First-principles data

Formula & Space group & Theory & Remark & Result \\
\hline
trigonal Hg$_{4}$S$_{3}$Te & P3m1 & DFT (r2SCAN) & without LO-TO splitting & highest-frequency Γ mode without LO–TO splitting 272 cm-1 \\
KNa2Au3SbP & R3m & SCAN & - & average electron effective mass 0.13 m0 \\